RbAgHCl3 (#12) was studied in r²SCAN+rVV10 shifted to the HSE06 gap, where its static refractive index n(0) equals 1.71, its high-frequency relative permittivity equals 2.94, its real refractive index (589 nm) equals 1.74, its long-wavelength birefringence equals 0.064, its birefringence at 589 nm equals 0.070 and its Abbe number Vd equals 33.
Ba2PtSe (#166) was studied in r²SCAN+rVV10 shifted to the HSE06 gap, where its static refractive index n(0) equals 2.72, its high-frequency relative permittivity equals 7.41, its real refractive index (589 nm) equals 3.32, its long-wavelength birefringence equals 0.050, its birefringence at 589 nm equals 0.208 and its optical absorption edge at 1 μm⁻¹ (direct transitions only) equals 2.14 eV.
C9H14N2O2 (#4) was studied in r²SCAN+rVV10 shifted to the HSE06 gap, where its static refractive index n(0) equals 1.62, its high-frequency relative permittivity equals 2.64, its real refractive index (589 nm) equals 1.64, its long-wavelength birefringence equals 0.124, its birefringence at 589 nm equals 0.134 and its Abbe number Vd equals 53.
BiInTe3 (P21/m) was studied in r²SCAN+rVV10 shifted to the HSE06 gap, where its static refractive index n(0) equals 3.45, its high-frequency relative permittivity equals 11.9, its real refractive index (589 nm) equals 4.06, its long-wavelength birefringence equals 0.637, its birefringence at 589 nm equals 0.317 and its optical absorption edge at 1 μm⁻¹ (direct transitions only) equals 1.13 eV.
Mn2VO5 (#15) was studied in r²SCAN+U shifted to the HSE06 gap, where its static refractive index n(0) equals 2.36, its high-frequency relative permittivity equals 5.57, its real refractive index (589 nm) equals 2.99, its long-wavelength birefringence equals 0.252, its birefringence at 589 nm equals 1.114 and its optical absorption edge at 1 μm⁻¹ (direct transitions only) equals 1.96 eV.
ZnGeP2 (#115) was studied in r²SCAN shifted to the HSE06 gap, where its static refractive index n(0) equals 3.18, its high-frequency relative permittivity equals 10.1, its real refractive index (589 nm) equals 3.57, its long-wavelength birefringence equals 0.070, its birefringence at 589 nm equals 0.049 and its optical absorption edge at 1 μm⁻¹ (direct transitions only) equals 1.25 eV. Experiment gives ZnGeP2 (chalcopyrite, I-42d) a refractive index of 3.09, an electronic permittivity of 10.07 and a size of the birefringence of 0.04 (approximate).
Within r²SCAN shifted to the HSE06 gap, Ca2SiF8 (#12) is found to have a static refractive index n(0) of 1.43, a high-frequency relative permittivity of 2.04, a real refractive index (589 nm) of 1.43, a long-wavelength birefringence of 0.024, a birefringence at 589 nm of 0.025 and an Abbe number Vd of 120.
Within r²SCAN+rVV10 shifted to the HSE06 gap, Na8Sb2S (C2/m) is found to have a static refractive index n(0) of 2.58, a high-frequency relative permittivity of 6.68, a real refractive index (589 nm) of 3.06, a long-wavelength birefringence of 0.108, a birefringence at 589 nm of 0.266 and an optical absorption edge at 1 μm⁻¹ (direct transitions only) of 1.34 eV.